{"compound": "orthorhombic Mo₂C(101)/tetragonal MgF₂(100) interface", "method": "r2SCAN+rVV10 with HSE06 band edges", "remark": "this method failed a lab check: a barrier's change between two metals on one substrate", "barrier height Φ_Bn [eV]": 2.41, "barrier height Φ_Bp [eV]": 7.22}
{"compound": "cubic CaSe(100)/cubic SrS(100) interface", "method": "r2SCAN+rVV10 with HSE06 band edges", "hole barrier from CaSe into SrS [eV]": 0.807, "electron barrier from SrS into CaSe [eV]": 0.237}
{"compound": "bcc Nb(100) with a cubic LaTe(100) overlayer", "method": "r2SCAN+rVV10", "work of separation [J/m2]": 2.14, "minimum distance across the interface d_min [Å]": 3.01, "V_CPD [eV]": -0.880}
{"compound": "Ir(001) bonded to ZrSiO₄(100)", "method": "r2SCAN+rVV10 with HSE06 band edges", "barrier height Φ_Bn [eV]": 2.47}
{"compound": "orthorhombic SrHfO₃(101)/orthorhombic CsPbBr₃(010) interface", "method": "r2SCAN+rVV10 with HSE06 band edges", "hole barrier from SrHfO₃ into CsPbBr₃ [eV]": -2.43, "electron barrier from CsPbBr₃ into SrHfO₃ [eV]": 1.64}
{"compound": "orthorhombic ZnGeN₂(010) with an orthorhombic CaMnO₃(010) overlayer", "method": "r2SCAN+rVV10", "work of separation [J/m2]": 2.93, "minimum distance across the interface d_min [Å]": 1.86, "dipole potential step across the interface [eV]": 0.850}
{"compound": "Fm-3m CaSe(100) on P-4m2 AlInAs2(001) [zincblende (100)]", "method": "r2SCAN+rVV10 with HSE06 band edges", "hole barrier from CaSe into AlInAs₂ [eV]": -1.22, "electron barrier from AlInAs₂ into CaSe [eV]": 0.232}
{"compound": "trigonal Si₃N₄(101̄0) with a trigonal MgO₂H₂(0001) overlayer", "method": "r2SCAN+rVV10", "work of separation [J/m2]": 1.67, "minimum distance across the interface d_min [Å]": 1.01, "dipole potential step across the interface [eV]": -3.76}
{"compound": "Co₃Si₆H", "space_group": "P3̄m1, no. 164", "method": "DFT (r2SCAN)", "bulk modulus K [GPa]": 182}
{"compound": "V₆C₂N", "space_group": "P3̄1m, no. 162", "method": "r2SCAN+rVV10", "magnetization M [μB/atom]": 0.00}
{"compound": "cubic KMgF₃(110)/cubic Y₂Ti₂O₇(110) interface", "method": "r2SCAN+rVV10 with HSE06 band edges", "hole barrier from KMgF₃ into Y₂Ti₂O₇ [eV]": -2.62, "electron barrier from Y₂Ti₂O₇ into KMgF₃ [eV]": 2.68}
{"compound": "R-3c Al2O3(0001) on R-3 Y6WO12(10-11)", "method": "r2SCAN+rVV10", "work of separation [J/m2]": 2.39, "minimum distance across the interface d_min [Å]": 1.73, "dipole potential step across the interface [eV]": 1.33}
{"compound": "chalcopyrite CuBS₂(101) with a trigonal CaI₂(0001) overlayer", "method": "r2SCAN+rVV10", "work of separation [J/m2]": 0.247, "minimum distance across the interface d_min [Å]": 2.83, "dipole potential step across the interface [eV]": -0.556}
{"compound": "hexagonal V₂AlC(0001)/cubic BAs(110) interface", "method": "r2SCAN+rVV10 with HSE06 band edges", "remark": "this method failed a lab check: a barrier's change between two metals on one substrate", "barrier height Φ_Bn [eV]": 1.16, "barrier height Φ_Bp [eV]": 0.590}
{"compound": "Ni₇Ta₆", "space_group": "R3̄m, no. 166", "system": "(101̄4) face", "method": "DFT (r2SCAN)", "E_surf [J/m2]": 2.80}
{"compound": "GdSi on a CdSe(0001̄) substrate", "method": "DFT (r2SCAN)", "γ_int [J/m2]": -0.860}
{"compound": "Ca on ZnSe(001)", "method": "r2SCAN with HSE06 band edges", "remark": "this method failed a lab check: a barrier's change between two contacts on one III–V crystal; this method failed a lab check: a barrier's change between two nitrides or other such compounds on Si or Ge", "barrier height Φ_Bn [eV]": -0.234, "barrier height Φ_Bp [eV]": 2.53}
{"compound": "Fd-3m ScNi2(111) on Fm-3m CdF2(111), fit 2", "method": "r2SCAN+rVV10 with HSE06 band edges", "remark": "this method failed a lab check: a barrier's change between two metals on one substrate", "barrier height Φ_Bn [eV]": -0.0622, "barrier height Φ_Bp [eV]": 5.29}
{"compound": "Fm-3m Rh(111) on F-43m ZnSe(111)A", "method": "r2SCAN+rVV10", "remark": "this method failed a lab check: work of separation", "work of separation [J/m2]": 1.77}
{"compound": "Al₂Co₁₁La", "space_group": "I4̄2m, no. 121", "method": "DFT (r2SCAN)", "calculated energy gap [eV]": 0.00}
{"compound": "rock-salt KF(100)/orthorhombic Bi₂TeO₅(100) interface", "method": "r2SCAN+rVV10 with HSE06 band edges", "hole barrier from KF into Bi₂TeO₅ [eV]": -2.45, "electron barrier from Bi₂TeO₅ into KF [eV]": 2.86}
{"compound": "Fm-3m CaS(100) on P21/c ZrO2(111)", "method": "r2SCAN+rVV10", "work of separation [J/m2]": 0.815, "minimum distance across the interface d_min [Å]": 2.23, "dipole potential step across the interface [eV]": -0.530}
{"compound": "I222 Ag2BaSnSe4(010) on R-3m KPrS2(0001)", "method": "r2SCAN+rVV10", "work of separation [J/m2]": 0.231, "minimum distance across the interface d_min [Å]": 3.31, "dipole potential step across the interface [eV]": 1.68}
{"compound": "C-type Lu₂O₃(110) with a cubic GaSb(110) overlayer", "method": "r2SCAN+rVV10", "work of separation [J/m2]": 0.586, "minimum distance across the interface d_min [Å]": 1.90, "dipole potential step across the interface [eV]": 1.17}
{"compound": "Ti6IrGa", "space_group": "Pm-3", "method": "DFT (PBEsol)", "ρ [g/cc]": 7.39, "energy relative to competing phases [meV per atom]": 13, "DOS at the Fermi level [per eV per atom]": 1.56}
{"compound": "cubic Si(100) with a cubic GaAs(110) overlayer, coincidence cell 2", "method": "r2SCAN+rVV10", "minimum distance across the interface d_min [Å]": 2.32}
{"compound": "Al0.1875Ga0.8125N/Al0.75Ga0.25N on Al0.1875Ga0.8125N(10−10)", "method": "HSE06+SOC", "electron barrier from Al₀.₁₈₇₅Ga₀.₈₁₂₅N into Al₀.₇₅Ga₀.₂₅N [eV]": 0.601, "calculated energy gap of Al₀.₁₈₇₅Ga₀.₈₁₂₅N [eV]": 3.62, "calculated energy gap of Al₀.₇₅Ga₀.₂₅N [eV]": 4.65}
{"compound": "orthorhombic BaI₂(101) with a ferroelectric orthorhombic ZrO₂(110) overlayer", "method": "r2SCAN+rVV10", "work of separation [J/m2]": 0.727, "minimum distance across the interface d_min [Å]": 2.49, "dipole potential step across the interface [eV]": -0.0810}
{"compound": "Hf on an InAs(110) substrate", "method": "r2SCAN with HSE06 band edges", "remark": "this method failed a lab check: a barrier's change between two contacts on one III–V crystal; this method failed a lab check: a barrier's change between two nitrides or other such compounds on Si or Ge", "barrier height Φ_Bn [eV]": -0.420, "barrier height Φ_Bp [eV]": 0.669}
{"compound": "orthorhombic MgB₄(101) with a hexagonal BeO(112̄0) overlayer, coincidence cell 2", "method": "r2SCAN+rVV10", "work of separation [J/m2]": 1.46, "minimum distance across the interface d_min [Å]": 1.60, "dipole potential step across the interface [eV]": 0.0729}
{"compound": "In0.5Ga0.5As/In0.25Ga0.75As on In0.25Al0.75As(001)", "method": "HSE06+SOC", "electron barrier from In₀.₅Ga₀.₅As into In₀.₂₅Ga₀.₇₅As [eV]": 0.0726, "hole barrier from In₀.₅Ga₀.₅As into In₀.₂₅Ga₀.₇₅As [eV]": 0.0610, "calculated energy gap of In₀.₅Ga₀.₅As [eV]": 0.727, "calculated energy gap of In₀.₂₅Ga₀.₇₅As [eV]": 0.860}
{"compound": "cubic NaBr(100)/γ-AgI(100) interface", "method": "r2SCAN+rVV10 with HSE06 band edges", "hole barrier from NaBr into AgI [eV]": -1.79, "electron barrier from AgI into NaBr [eV]": 1.28}